First-principles data

Formula & Symmetry & System & Method & Remark & Result \\
\hline
lithium calcium antimonide (LiCaSb) & P4/nmm, #129 & - & HSE06 hybrid DFT & - & computed lowest direct bandgap 1.507 eV \\
InGa3Sb4 & Cm & - & GGA-PBEsol & - & Debye characteristic temperature from elastic data 235.6 K \\
MgAl2Se2S2 & P2 & - & r²SCAN+D3(BJ)-ATM & - & electron band mass 0.40 m0 \\
PtSnS$_{3}$Se & Cm, #8 & - & HSE06+D3(BJ) & - & computed lowest direct bandgap 1.923 eV; direction-averaged hole mass m$_{h}$ (harmonic mean) 0.391 m0; isotropic shear modulus μ (Hill approximation) 30.63 GPa; Young's modulus (Voigt–Reuss–Hill average) 75.87 GPa; ν (Hill average) 0.238 \\
intermetallic La$_{2}$Au$_{3}$Cu & Pmm2, #25 & - & r2SCAN meta-GGA & - & unit cell dimension a 3.817 Å; b 4.575 Å; lattice constant c 8.087 Å; crystal density 10.96 g/cc; average nearest-neighbor distance ⟨d$_{NN}$⟩ 2.818 Å \\
ordered Si$_{0.5}$Ge$_{0.125}$Sn$_{0.375}$ & P2, #3 & - & HSE06 hybrid DFT & - & compression modulus 69 GPa \\
CoPt2Cu & Pmmm & - & DFT-LDA & without LO-TO splitting & highest Γ-point phonon frequency 247 cm⁻¹ \\
Sn2Ge3SSe4 & R3m & - & GGA-PBEsol & - & unit cell dimension a 3.997 Å; lattice constant c 50.02 Å; crystal density 5.782 g/cc; average nearest-neighbor distance ⟨d$_{NN}$⟩ 2.745 Å \\
HgCd$_{5}$Se$_{4}$Te$_{2}$ & P3m1, #156 & [11$\bar{2}$0] axis strained uniaxially by +3% & M06-2X & - & computed VBM–CBM gap 2.9 eV \\
CaBeF4 & I41/a & - & r²SCAN+D3(BJ)-ATM & - & computed lowest direct bandgap 9.078 eV \\
sodium lithium hafnium oxide (Na$_{2}$Li$_{2}$HfO$_{4}$) & C2/m, #12 & - & r²SCAN+D3(BJ)-ATM & - & mean high-frequency relative permittivity 3.011; long-wavelength index of refraction (isotropic average) 1.735 \\
strontium gallium oxide (SrGa$_{4}$O$_{7}$) & C2/c, #15 & - & HSE06 hybrid DFT & without LO-TO splitting & highest Γ-point phonon frequency 833 cm⁻¹ \\
barium platinum oxide (Ba$_{2}$PtO$_{4}$) & Cmmm, #65 & - & r2SCAN meta-GGA & - & direction-averaged hole mass m$_{h}$ (harmonic mean) 1.140 m0 \\
Cd2LaS3 & P-3m1 & - & r2SCAN meta-GGA & - & ΔH$_{f}$ -1.2 eV per atom \\
Au3Ag & Pmm2 & at 3 GPa & r²SCAN-L & - & average volume per atom 18 Å3/atom \\
barium indium oxide (Ba$_{3}$InO) & Pm$\bar{3}$m, #221 & (001) biaxial strain, ε = +1% & SevenNet-l3i5 (machine-learned potential) & - & average volume per atom 35 Å3/atom \\
Ga$_{2}$Ag$_{2}$Mg$_{2}$SeS$_{5}$ & P1, #1 & - & HSE06 hybrid DFT & - & highest Γ-point phonon frequency of the simulation cell 393.0 cm⁻¹; energy relative to the composition-weighted average of MgAgGaSe$_{3}$ and MgAgGaS$_{3}$ in their Cm forms -4.540 meV per atom \\
intermetallic VIrPb & F$\bar{4}$3m, #216 & - & DFT-LDA & - & average volume per atom 19 Å3/atom \\
intermetallic NiPt$_{2}$Cu$_{2}$Ga & P2/m, #10 & - & MACE-MPA-0 (machine-learned potential) & - & average volume per atom 13 Å3/atom \\
Al$_{3}$InN$_{3}$As & R3m, #160 & (0001) biaxial strain, ε = -0.75% & HSE12s+SOC & - & density of states within about 0.2 eV of the Fermi energy 0.070 states/eV per atom; strain energy E$_{s}$ 1.382 meV per atom; mean in-plane normal stress in the tension-positive convention -2.203 GPa \\
Pb$_{4}$CaSe$_{3}$S$_{2}$ & Cm, #8 & - & r²SCAN+rVV10+SOC & - & energy relative to the composition-weighted average of CaPb$_{4}$S$_{5}$ and CaPb$_{4}$Se$_{5}$ in their I4/m forms 6.595 meV per atom \\
strontium indium fluoride (SrInF$_{5}$) & P$\bar{1}$, #2 & - & HSE06 hybrid DFT & - & computed lowest direct bandgap 5.720 eV \\
ordered Mg$_{0.5}$Cd$_{0.5}$Se & I$\bar{4}$2d, #122 & - & r2SCAN meta-GGA & - & average volume per atom 28 Å3/atom \\
intermetallic CoNi$_{4}$ & Immm, #71 & - & DFT-LDA & doubtful: it includes the strain energy of another functional's geometry & ΔH$_{f}$ 0.0 eV per atom \\